Computed values

Crystal & Symmetry & System & Method & Remark & Result & measured \\
\hline
orthorhombic Ge₂N₂O & Imm2 & (110) facet, 5.9 Å film & DFT-PBE & - & surface energy 1.46 J/m2 & - \\
SiO₂ & - & (001)-oriented slab, about 9 Å thick, with S for the outermost O & DFT-PBE & - & ionisation energy 7.07 eV & - \\
cubic LiAlCo₄Se₈ & F-43m & neutral Se monovacancy (VSe) (next to 1 Al and 3 Co), 28-atom cell & DFT (LDA) & - & calculated gap between the highest occupied and lowest unoccupied levels 0.031 eV & - \\
cubic ordered Si₀.₁₂₅Ge₀.₈₇₅ & P-43m & - & SevenNet-0 (machine-learned potential) & - & ω_max(Γ) of the simulation cell 292.7 cm^-1; mixing energy relative to Ge and Si in the Fd-3m structure -8.145 meV atom⁻¹ & - \\
trigonal Hg₃S₂Te & P3m1 & (11-20) facet, 8.8 Å film & SCAN & - & ionisation energy 5.44 eV & - \\
hcp Co & - & (0001) facet, 14.1 Å film & EAM (force field) & - & surface energy 2.31 J/m2 & Co (β (HCP), P63/mmc): mean surface energy 2.1 J/m² \\
alumotantite (AlTaO₄) & - & (010) facet, 16.9 Å film & DFT-PBE & - & calculated VBM–CBM gap 3.21 eV & - \\
tetragonal BaSi₂ & I4₁/amd & - & DFT-PBE & - & a-axis length 4.679 Å; unit-cell edge length c 14.21 Å; D_calc 4.131 g/cm^3; mean nearest-neighbour (NN) spacing 2.681 Å; shortest nearest-neighbor distance 2.355 Å & BaSi2 (orthorhombic BaSi2 type, Pnma): density 3.68 g/cm³ \\
4H-Ag & - & (0001) facet, 4.7 Å film & PW91 & doubtful & electronic density of states near the Fermi level (within about 0.2 eV) 0.287 states/eV per atom & - \\
In2Al2P3As & Cm & - & DFT-PBEsol & - & heat of formation -0.37 eV per atom & - \\
orthorhombic CdS & Imm2 & In substituting for Cd (InCd), under -1% of biaxial strain in the (110) plane, 1 in 16 & WC & doubtful: it includes the strain energy of another functional's geometry & substitutional energy 0.69 eV & - \\
cubic PdIn & Pm-3m & (110) facet, 6.9 Å film & DFT-PBEsol & - & surface energy 0.97 J/m2 & - \\
VO2 & Pnma & - & PBE+U & - & largest on-site spin moment 1.141 μB & - \\
TaS2 & - & sheet & DFT-PBE & - & work function Φ 6.02 eV & - \\
orthorhombic BeZn₂S₂Te & Imm2 & (010) facet, 7.8 Å film & DFT-r2SCAN & - & conduction band minimum below the vacuum level 3.12 eV & - \\
chalcostibite CuSbS₂ & - & (100) facet, 9.0 Å film & DFT-PBE & - & conduction band minimum below the vacuum level 4.74 eV & CuSbS2 (Pnma): electron affinity 3.43 eV (XPS) \\
trigonal Sc₂InN₃ & P-3m1 & Pb substituting for In (PbIn), 1 in 6 & DFT-PBE & - & a-axis length 3.257 Å; unit-cell edge length c 15.92 Å; mean dopant-site bond length (CN = 6) 2.419 Å; lattice volume change on a per-atom basis 1.361 % & - \\
tetragonal SnGeSeTe & P4mm & (110) facet, 5.9 Å film & HSE06@PBE & doubtful: the step to a band edge, which was taken from another method's bands, may not hold here & calculated VBM–CBM gap 1.27 eV & - \\
monoclinic ordered Hf₀.₅Ti₀.₅O₂ & C2/m & (100) facet, 6.0 Å film & DFT-r2SCAN & doubtful: it includes the strain energy of another functional's geometry & surface energy 0.72 J/m2 & - \\
tetragonal NbNiSi & P4₂/mmc & (101) facet, 13.2 Å film & DFT (LDA) & doubtful: it includes the strain energy of another functional's geometry & surface energy 1.81 J/m2 & - \\
monoclinic ordered Ta₀.₅Nb₀.₅Ru & P2/m & (100) facet, 13.5 Å film & DFT-r2SCAN & doubtful: it includes the strain energy of another functional's geometry & surface energy 2.33 J/m2 & - \\
Ni2Cu5 & C2/m & - & DFT-PBEsol & - & volume per atom 11.1 Å3/atom & - \\
CsK4 & C2/m & (010) surface, 11.0 Å film & DFT (LDA) & - & mean nearest-neighbour (NN) spacing 4.376 Å; height difference between the highest and lowest nuclei in the film 7.882 Å; shortest nearest-neighbor distance 4.290 Å & - \\
spinel CdAl₂O₄ & - & - & DFT-PBE & - & D_calc 5.025 g/cm^3; mean nearest-neighbour (NN) spacing 1.986 Å; a-axis length 8.476 Å; mean interatomic distance between cadmium and its 4 nearest neighbouring atoms 2.135 Å & - \\